Calculated properties

compound	symmetry	theory	formation energy [eV/atom]
Ta-W compound Ta<sub>4</sub>W<sub>5</sub>	#139	r2SCAN	-0.10
Au6AlSe2	C2	r2SCAN	-0.14
thallium calcium vanadium oxide (TlCaVO<sub>4</sub>)	#62	r2SCAN	-2.54
scandium palladium germanide (Sc<sub>5</sub>PdGe<sub>2</sub>)	#63	revTPSS	-0.83
Lu-Ga-Sn compound Lu<sub>15</sub>Ga<sub>5</sub>Sn<sub>4</sub>	#63	r2SCAN	-0.65
Ni-Pd compound Ni<sub>2</sub>Pd	#227	r2SCAN	0.07
platinum gallium telluride (PtGa<sub>3</sub>Te)	#166	r²SCAN+D4	-0.51
Sc<sub>3</sub>Bi<sub>2</sub>SbO<sub>12</sub>	#65	r²SCAN+rVV10	-2.34
Ruddlesden-Popper Mn<sub>2</sub>K<sub>3</sub>F<sub>7</sub>	-	r²SCAN+rVV10	-3.03
scandium niobium carbide (ScNb<sub>5</sub>C<sub>6</sub>)	#12	r2SCAN	-0.71
lead tungsten telluride (PbWTe<sub>3</sub>)	#2	LDA	-0.18
Gd3AlS6	Cmc21	r2SCAN	-2.10